First-principles data

amorphous Si70Zr21B9 oxynitride with 16% N by r2SCAN with HSE06's shift (remark: a learned potential made the glass) => computed Tauc bandgap E_g 4.39 eV, refractive index at 633 nm 1.711